Calculated properties

With r2SCAN on r2SCAN+rVV10 geometries, we obtain for one HCl molecule in densified amorphous SiO2 (remark: not checked against measurements; the glass is a bond-switching model; for the intact gas, which may also react with the glass) a solution energy at the most stable site (relative to the free gas, negative if bound, median of 5 cells) of 0.24 eV.